DFT (PBEsol) predicts that TaFe (space group Pm-3m) has a theoretical bandgap of 0.00 eV.
rev-vdW-DF2 predicts that ordered Hf0.75Ti0.25P(11-20) (space group P3m1) (9.0 Å film) has a theoretical bandgap of 0.00 eV.
DFT-LDA predicts that AgAsS (space group Pnma) has a theoretical bandgap of 0.00 eV.
HSE06 hybrid DFT gives Au3Ag2In(100) (space group Pmmn) (4.8 Å film) a theoretical bandgap of 0.00 eV.
r2SCAN meta-GGA predicts that TiTa6W5 (space group Immm) has a theoretical bandgap of 0.00 eV.
DFT (PBEsol) predicts that the (110) surface of Fe4Pd4Ni (space group I4/mmm) (11.4 Å film) has a theoretical bandgap of 0.00 eV.
HSE12s gives a 2D sheet of P2S3 (space group Pmn21) (2 layers) a theoretical bandgap of 3.46 eV.
HSE06 hybrid DFT gives RbHg (space group P-1) a theoretical bandgap of 0.00 eV. In experiments on RbHg (phase not stated), the band gap is 0 eV (a metal, no gap).
HSE12s gives TiRu2Ni3Al4(110) (space group P4mm) (8.4 Å film) a theoretical bandgap of 0.00 eV.
LAK predicts that CuCoSi (space group P-62m) has a theoretical bandgap of 0.00 eV.
r2SCAN+rVV10 predicts that Y4ZnGa3(100) (space group Imm2) (6.0 Å film) has a theoretical bandgap of 0.00 eV.
HSE06 hybrid DFT gives CoPt5Cu4 (space group P4/mmm) a theoretical bandgap of 0.00 eV.
HSE06+D3 predicts that CdSn2I6 (space group C2/m) has a theoretical bandgap of 2.39 eV.
r2SCAN meta-GGA predicts that YPd2Ga (space group Pnma) has a theoretical bandgap of 0.00 eV.
DFT (PBEsol) predicts that Ni6AuAg3InSn (space group P3m1) has a theoretical bandgap of 0.00 eV.
DFT (PBEsol) predicts that CsZnAs(010) (space group C2/m) (10.4 Å film) has a theoretical bandgap of 1.07 eV.
HISS predicts that CaRuSn (space group P4/nmm) has a theoretical bandgap of 0.00 eV.
r2SCAN+D3(BJ) predicts that ordered MgIn0.5Ga0.5 (space group F222) has a theoretical bandgap of 0.00 eV.
HSE06 hybrid DFT gives a (010) film of MgCoGa2 (about 7 Å thick (on the ordered crystal's own axes), with Sn for the outermost Ga) a theoretical bandgap of 0.00 eV.
AM05 predicts that BaCuAs(001) (space group P213) (9.9 Å film) has a theoretical bandgap of 0.99 eV.
r2SCAN+rVV10 predicts that the (001) surface of NiAuSn3 (space group P21/c) (8.4 Å film) has a theoretical bandgap of 0.00 eV.
HSE06 hybrid DFT predicts that Pd5Au4Ag2(100) (space group P-1) (9.5 Å film) has a theoretical bandgap of 0.00 eV.
optPBE-vdW predicts that a 2D sheet of Bi2Sb4S4Te5 (space group Cm) (1 layer) has a theoretical bandgap of 0.59 eV.
DFT (PBEsol) predicts that Sc2Mn2Fe3CoC2 (space group Fmmm) has a theoretical bandgap of 0.00 eV.